gas-phase ion-pair formation e⁻ + La(SiMe3)Cl2 → La(SiMe3)Cl⁺ (rearranged) + Cl⁻ + e⁻
functional: ωB97M-V//ωB97X-D3(BJ)
remark: not checked against measurements
thermochemical threshold energy at 0 K: 7.06 eV